Task: estimate the DFT-PBEsol result for the (010) surface of CoAu5In4 [Cm] (4.4 Å film).
Answer: work function 4.51 eV